Ir2RuCo2 [P-3m1] by r2SCAN meta-GGA -> main component Vzz of the EFG tensor at Ru 0.51 ×10²¹ V/m²
HgCs2O2 [I4/mmm] by r²SCAN+rVV10 -> main component Vzz of the EFG tensor at Hg -81.8 ×10²¹ V/m², (Vxx − Vyy)/Vzz at the Hg site 0.00
MgAg2Au [P4/mmm] by r2SCAN meta-GGA -> main component Vzz of the EFG tensor at Au -8.58 ×10²¹ V/m², (Vxx − Vyy)/Vzz at the Au site 0.00, magnitude of e²qQ/h at the Au site 114 MHz, position of the highest-frequency peak in the gold NQR spectrum 56.8 MHz
Cu2Ir2Ce3Si4 [Immm] by r2SCAN meta-GGA -> main component Vzz of the EFG tensor at Ir -6.28 ×10²¹ V/m², (Vxx − Vyy)/Vzz at the Ir site 0.13, magnitude of e²qQ/h at the Ir site 124 MHz, position of the highest-frequency peak in the iridium NQR spectrum 62.1 MHz, (Vxx − Vyy)/Vzz at the Cu site 0.10
Sr6ZnOs2O12 [C2/m] by r2SCAN meta-GGA -> main component Vzz of the EFG tensor at Os 2.74 ×10²¹ V/m², (Vxx − Vyy)/Vzz at the Os site 0.30
Ga3IrSc3Si2 [P-62m] by r2SCAN meta-GGA -> main component Vzz of the EFG tensor at Ir 5.81 ×10²¹ V/m², (Vxx − Vyy)/Vzz at the Ir site 0.00
skutterudite IrAs3 by r2SCAN meta-GGA -> main component Vzz of the EFG tensor at Ir -2.56 ×10²¹ V/m², (Vxx − Vyy)/Vzz at the Ir site 0.00, magnitude of e²qQ/h at the Ir site 50.6 MHz, position of the highest-frequency peak in the iridium NQR spectrum 25.3 MHz
AuY4Se2S [P2/m] by r2SCAN meta-GGA -> main component Vzz of the EFG tensor at Au 27.2 ×10²¹ V/m², (Vxx − Vyy)/Vzz at the Au site 0.75, magnitude of e²qQ/h at the Au site 360 MHz, position of the highest-frequency peak in the gold NQR spectrum 196 MHz